First-principles data

Ge(100)-(2×1), with one F on each dimer atom, etch step (*Ge)2(*GeF)GeF + HCl(g) → (*Ge)2GeClF + *GeHF (HCl breaking the Ge-Ge dimer bond), 1.28 nm² cell; r²SCAN+rVV10; Ge-Cl distance at the transition state (a bond that the reaction forms): 2.50 Å; Ge-H distance at the transition state (a bond that the reaction forms): 2.40 Å; scissile Cl–H bond length in the transition structure: 1.33 angstrom; scissile Ge–Ge bond length in the transition-state geometry: 3.23 angstrom; ν_imag(TS) (lower bound): 216 cm⁻¹